Simulation summary

compound & case & method & remark & result \\
\hline
aniline adsorbed on bare hexagonal La2O3(0001) & coverage 0.83 per nm², intact & HSE06-D3//r²SCAN+rVV10 & - & E_slab+ads − E_slab − E_ads,free -1.30 eV \\
SiH3N(C(CH3)(NCH3))(CH3) adsorbed on Cu(111) & - & RPBE//rev-vdW-DF2 & the same calculation in rev-vdW-DF2 missed its lab check; some starts fell apart, so it may be short-lived & chemisorption or physisorption energy (negative if bound) 0.81 eV; formation energy ΔE_f with respect to gaseous CH4, NH3, SiH4 and H2 6.08 eV \\
CH3C(CH2)OH/CoSi2(111) (Si-terminated) & - & optB88-vdW//rev-vdW-DF2 & the same calculation in rev-vdW-DF2 missed its lab check & chemisorption or physisorption energy (negative if bound) -0.81 eV; formation energy taking CH4(g), H2O(g) and H2(g) as reference states 2.50 eV \\
trimethyl(pyrrolidino)silane adsorbed on bare Cu2O(111) & adsorbed as the whole molecule, 0.81 per square nanometre & HSE06-D3//r²SCAN+rVV10 & not checked against measurements & E_slab+ads − E_slab − E_ads,free -1.74 eV \\
AlMe2Cl adsorbed on bare bixbyite Y2O3(111) & coverage 0.52 per nm², intact & rev-vdW-DF2//r²SCAN+rVV10 & not checked against measurements; partly dissociated, with a bond stretched by over 18%; counts from the monomer, though the vapour can be largely dimers & E_slab+ads − E_slab − E_ads,free -3.24 eV \\
Co(EtCp)2 adsorbed on α-cristobalite SiO2(101) with 4.9 single silanols per nm² & adsorbed as the whole molecule, 0.61 per square nanometre & HSE06-D3//r²SCAN+rVV10 & the same calculation in r2SCAN+rVV10 missed its lab check & E_slab+ads − E_slab − E_ads,free -0.95 eV \\
EtOH adsorbed on amorphous HfO2 with 6.7 OH per nm² & adsorbed as the whole molecule, 0.84 per square nanometre & ωB97M-V//r²SCAN+rVV10 & not checked against measurements; one small patch, and a learned potential made the glass & E_slab+ads − E_slab − E_ads,free -1.17 eV \\
H2S on the (0001) face of β-Si3N4 with surface densities of 6.0 nm⁻² Cl and 6.0 nm⁻² NH & adsorbed as the whole molecule, 0.67 per square nanometre & r²SCAN+rVV10 & not checked against measurements & E_slab+ads − E_slab − E_ads,free -0.16 eV \\
adsorbed MoO2I2 on Mo(110) with preadsorbed C at 8.9 atoms/nm² & supercell area of 1.12 nm² & r²SCAN+rVV10//rev-vdW-DF2 & the same calculation in rev-vdW-DF2 missed its lab check on clean surfaces; the surface itself rearranges; the layer rearranges into a higher form than its reference, and a lower one may exist; it may split as it lands; the layer has a lower arrangement that the search missed; may include a further rebuilding of the surface & chemisorption or physisorption energy (negative if bound) -7.14 eV \\
VCl4 on hydroxylated α-Al2O3(0001) with 15.3 bridging OH per nm² & adsorbed as the whole molecule, 0.73 per square nanometre & ωB97M-V//r²SCAN+rVV10 & not checked against measurements; a bond of the surface opens & E_slab+ads − E_slab − E_ads,free -1.85 eV \\
F(ads) on bare GaP(110), atomic adsorption & adsorbate loading of 0.80 per nm² & ωB97M-V//r²SCAN+rVV10 & the same calculation in r2SCAN+rVV10 missed its lab check & E_slab+ads − E_slab − E_ads,free -3.40 eV; binding energy relative to ½ F2 (negative = more stable than ½ F2) -2.59 eV \\
CH3CH2CH2CH3 adsorbed on the Ir (111) facet & - & optB88-vdW//rev-vdW-DF2 & the same calculation in rev-vdW-DF2 missed its lab check & chemisorption or physisorption energy (negative if bound) -0.62 eV; reaction energy of formation from gaseous CH4 and gaseous H2 1.34 eV \\
H2 adsorbed on Ru(0001) precovered with 9.8 CO per nm² & 1.02 nm² cell & RPBE//rev-vdW-DF2 & the same calculation in rev-vdW-DF2 missed its lab check on clean surfaces & chemisorption or physisorption energy (negative if bound) 0.03 eV \\
H2O adsorbed on Si(100)-(2×1), with one OH and one H on each dimer, and every OH on the same side of the row & coverage 0.85 per nm², intact & RPA@PBEsol//r²SCAN+rVV10 & not checked against measurements & E_slab+ads − E_slab − E_ads,free -0.53 eV \\
H2O2 adsorbed at the bare (101) facet of anatase-phase TiO2 & adsorbed as the whole molecule, 0.86 per square nanometre & RPBE-D3//r²SCAN+rVV10 & - & E_slab+ads − E_slab − E_ads,free -0.85 eV \\
acetylacetone (enol) adsorbed on bare Ge(100), with buckled dimers (p(2×2)) & adsorbed as the whole molecule, 0.78 per square nanometre & rev-vdW-DF2//r²SCAN+rVV10 & the same calculation in r2SCAN+rVV10 missed its lab check & E_slab+ads − E_slab − E_ads,free -0.85 eV \\